First-principles data

| compound | case | functional | remark | result |
|---|---|---|---|---|
| bare bixbyite In2O3(111) | ligand transfer O* + COF2 → O-COF* + F*, which hands F to a top In atom (originally bonded to 5 O), 1.78 nm² cell | ωB97M-V//r2SCAN+rVV10 | not checked against measurements; a barrierless path may exist; a higher saddle may lie on the way; the saddle covers only a later part of the step | energy barrier from the adsorbed state 0.10 eV; transition-state energy relative to the separated reactants -1.40 eV |
| amorphous SiO2 with a surface concentration of 1.4 free –OH sites/nm² | etch step (*O)3Si(OH) + HF(g) → (*O)2SiF(OH) + *OH (HF breaking the Si-O back bond, with a neighbouring group of the surface as the proton's relay), Si site with initial Si-O bond lengths of 1.62, 1.64, 1.64 and 1.66 Å, cleavage of the 1.64 Å bond, 1.45 nm² surface cell | HSE06-D3(BJ)//r2SCAN+rVV10 | r2SCAN+rVV10 missed its lab check on barriers; one patch of a glass that a learned potential made; one site of one small amorphous model; other bonds change too; the surface is metastable, as it has a lower form | activation energy Ea with respect to the adsorbed reactant state 1.63 eV; transition-state energy relative to the separated reactants 1.05 eV; energy barrier for the reverse reaction 2.05 eV |
| H-terminated Ge(111) (one H per surface Ge atom) | etch step (*Ge)SiBr3 → *GeBr + SiBr2(g) (SiBr2 leaving), simulation box with 1.25 nm² in-plane area | HSE06-D3(BJ)//r2SCAN+rVV10 | r2SCAN+rVV10 missed its lab check on barriers; the saddle may be that of another motion | reaction barrier height 1.79 eV; ΔE‡_rev (adsorbed products → TS) 0.27 eV; ΔE_overall (maximum of later-state minus earlier-state energy, incl. desorption) 2.24 eV |
| dimerized Si0.5Ge0.5(100)-(2×1) with all dimer atoms singly capped by hydrogen | etch step Cl2(g) → Cl (on a further Ge) + Cl (on a further Si), with the surface's Si-Ge parted (the first reaction of Cl2 near the Ge-Si back bond of (*Ge)(*Si)(*SiH)GeH), at a site with one Ge that starts bonded to H at 1.54, Si at 2.40, Si at 2.46 and Ge at 2.44 Å, 1.22 nm² cell | rev-vdW-DF2//r2SCAN+rVV10 | r2SCAN+rVV10 missed its lab check on barriers; another bond may react more easily; one random arrangement of the alloy | activation energy Ea with respect to the adsorbed reactant state 0.25 eV; transition-state energy relative to the separated reactants -0.08 eV; energy barrier for the reverse reaction 2.86 eV; ΔE‡_overall (maximum of Ej − Ei with state j after state i) 0.25 eV |
| β-Si3N4(10-10) surface with 4.5 NH2 groups and 4.5 NH groups per nm² | etch step (*N)2Si(OH)2 + H2O(g) → (*N)Si(OH)3 + *NH (H2O breaking the Si-N back bond, with a neighbouring group of the surface as the proton's relay; once the site has reacted with 1 H2O), simulation box with 1.32 nm² in-plane area | HSE06-D3(BJ)//r2SCAN+rVV10 | r2SCAN+rVV10 missed its lab check on barriers | activation energy Ea with respect to the adsorbed reactant state 1.92 eV; transition-state energy relative to the separated reactants 1.30 eV; energy barrier for the reverse reaction 1.53 eV |
| clean InN(10-10) | reaction C3H8(g) → CH(CH3)2* + H* (dissociative adsorption; CH(CH3)2 goes to the In atom and H to the N atom) at two top atoms that face each other across a trough (bare In and bare N), 1.61 nm² cell | HSE06-D3(BJ)//r2SCAN+rVV10 | r2SCAN+rVV10 missed its lab check on barriers | energy barrier measured from the adsorbed state 0.84 eV; transition-state energy relative to the separated reactants 0.30 eV; activation energy for the back reaction 1.63 eV; overall barrier height, largest energy difference between any state and a later, higher one 0.84 eV |
| 4H-SiC(0001), with one H on each top Si atom | etch step (*C)3SiH + H2O2(g) → (*C)2SiH(OH) + *C(OH) (H2O2 breaking the Si-C back bond), 0.98 nm² cell | r2SCAN+rVV10 | this method missed its lab check on barriers; a higher saddle may lie on the way; a lower path may exist; a structure isn't fully relaxed; on the hexagonally stacked one of this polytype's two terraces; other bonds change too; the saddle covers only part of the step; the saddle may be that of another motion | ΔE‡ from an intermediate 5.44 eV; transition-state energy relative to the separated reactants 0.90 eV; reverse activation barrier measured from an intermediate state 5.74 eV |
| a-La2Si2O7 | reaction La-O + H2S → La-SH + H-O of one molecule with one La-O bond, one scissile bond of 2.41 Å picked for a low-energy TS, attacked La centre bearing 7 O, departing O bearing 1 Si and 2 La at 97° and 121° to the scissile bond | PBE0-D3(BJ) on r2SCAN+rVV10 geometries | barely checked against measurements; a learned potential made the glass; other bonds change too; probably about 0.2 eV too low, to judge by coupled cluster on molecules; the search is unsure in glasses with a metal; includes the molecule's move from another atom, where it may react more easily; the attacked bond doesn't fully break | ETS − E(lowest state of the molecule beside the bond) 0.14 eV |
| OH-terminated amorphous InGaZnO4 (6.9 OH nm⁻²) | reaction O-H* + InCl3 → O-InCl2* + HCl (first ligand exchange), simulation box cross-sectional area: 1.16 nm2 | HSE06-D3(BJ)//r2SCAN+rVV10 | r2SCAN+rVV10 missed its lab check on barriers; a lower path may exist; a more strongly bound state lies off this path; one patch of a glass that a learned potential made; the gas binds more strongly elsewhere, from where a barrier would be higher | reaction barrier with respect to the adsorbed initial state 1.37 eV; effective activation barrier E_eff (maximum height of any state above any preceding state, desorption included) 1.66 eV |
| hydroxylated α-Al2O3(0001), with 15.3 bridging OH per nm² | reaction O-H* + O-Zr(NEtMe)3* → (O)2Zr(NEtMe)2* + HNEtMe (later ligand exchange; following O-H* + Zr(NEtMe)4 → O-Zr(NEtMe)3* + HNEtMe; the grafted Zr is bonded to one O and two OH of the surface), simulation box cross-sectional area: 1.37 nm2 | r2SCAN+rVV10 | this method missed its lab check on barriers | activation energy Ea 0.04 eV; ΔE‡_rev (adsorbed products → TS) 0.27 eV |
| H/Si(111) | reaction SnCl2(g) + H* → SnHCl2* (insertion in a surface bond) at a surface Si atom, simulation box cross-sectional area: 1.15 nm2 | HSE06-D3(BJ)//r2SCAN+rVV10 | not checked against measurements | reaction barrier with respect to the adsorbed initial state 1.47 eV; transition-state energy relative to the separated reactants 0.81 eV; backward energy barrier 1.51 eV; largest energy rise from any state to any later state along the reaction coordinate 1.47 eV |
| hydroxylated m-HfO2(-111) with 2.3 terminal OH, 2.3 bridging OH and 2.3 H2O per nm² | reaction O-H* + TiCl4 → O-TiCl3* + HCl (first ligand exchange), simulation box cross-sectional area: 1.31 nm2 | HSE06-D3(BJ)//r2SCAN+rVV10 | r2SCAN+rVV10 missed its lab check on barriers; a lower path may exist; other bonds change too | reaction barrier with respect to the adsorbed initial state 0.88 eV; transition-state energy relative to the separated reactants -1.51 eV; backward barrier from an intermediate 1.04 eV; effective activation barrier E_eff (maximum height of any state above any preceding state, desorption included) 0.98 eV |
| a-Zn2SiO4 | reaction Si-O + NH3 → Si-NH2 + H-O of one molecule with one Si-O bond, at a 1.63 Å scissile bond chosen as representative, where the attacked silicon has 4 O ligands and the leaving oxygen binds 1 Si and 2 Zn at 124° and 129° to the bond | r2SCAN on r2SCAN+rVV10 geometries | barely checked against measurements; a learned potential made the glass; other bonds change too; probably about 0.2 eV too low, to judge by coupled cluster on molecules; the search is unsure in glasses with a metal; includes the molecule's move from another atom, where it may react more easily; the attacked bond doesn't fully break | ETS − E(lowest state of the molecule beside the bond) 1.67 eV |
| clean AlN (10-10) | reaction Ga(CH3)3(g) → Ga(CH3)2* + CH3* (dissociative adsorption; Ga(CH3)2 goes to the N atom and CH3 to the Al atom) at two top atoms that face each other across a trough (bare Al and bare N), slab model with a 1.23 nm² lateral cell | RPBE//r2SCAN+rVV10 | r2SCAN+rVV10 missed its lab check on barriers; a higher saddle may lie on the way; the saddle covers only a later part of the step; the saddle may be that of another motion | activation barrier from the start of the path 0.06 eV; transition-state energy relative to the separated reactants -0.70 eV |
| hydroxylated monoclinic ZrO2(001) surface bearing 7.5 bridging OH per nm² | reaction O-AlMe(OiPr)* + H2O → O-Al(OH)(OiPr)* + CH4 (co-reactant's ligand exchange; following O-H* + AlMe2(OiPr) → O-AlMe(OiPr)* + CH4; the grafted Al is bonded to two O and one OH of the surface), simulation box cross-sectional area: 1.07 nm2 | RPBE//r2SCAN+rVV10 | r2SCAN+rVV10 missed its lab check on barriers | reaction barrier with respect to the adsorbed initial state 0.87 eV; transition-state energy relative to the separated reactants 0.61 eV; ΔE‡_rev (adsorbed products → TS) 1.27 eV |
| bare Ir(111) surface | reaction F* + SiMe3* → SiMe3F (ligand's removal by a reducing agent's fragment; following SiMe3F → SiMe3* + F*; the grafted Si is bonded to one Ir of the surface), slab model with a 1.02 nm² lateral cell | rev-vdW-DF2//r2SCAN+rVV10 | not checked against measurements | forward activation energy 0.55 eV |
| uncovered InP(110) surface | reaction Ti(NMe2)4 → Ti(NMe2)3* + NMe2* (dissociative adsorption), slab model with a 1.47 nm² lateral cell | RPBE//r2SCAN+rVV10 | r2SCAN+rVV10 missed its lab check on barriers; a higher saddle may lie on the way; the saddle covers only a later part of the step; the saddle may be that of another motion | energy barrier measured from the adsorbed state 0.25 eV; transition-state energy relative to the separated reactants 1.16 eV; overall barrier height, largest energy difference between any state and a later, higher one 1.16 eV |
| a-GeSe | reaction Ge-Se + H2 → Ge-H + H-Se of one molecule with one Ge-Se bond, via the lowest-energy TS located among the bonds studied | r2SCAN on r2SCAN+rVV10 geometries | barely checked against measurements; a learned potential made the glass; probably about 0.2 eV too low, to judge by coupled cluster on molecules; a higher saddle may lie on the way | ETS − E(lowest state of the molecule beside the bond) 0.82 eV |